Within r²SCAN, trigonal SrSbAsO₆ in P312 is found to have a cell volume per atom of 13.5 Å^3/atom. Within r²SCAN, tetragonal Sr₂Ni₄GeAs₃ in P-4m2 is found to have an intensity reflection coefficient at 450 nm of 24 %, an intensity reflection coefficient at 550 nm of 47 %, an intensity reflection coefficient at 633 nm of 54 % and an intensity reflection coefficient at 650 nm of 55 %.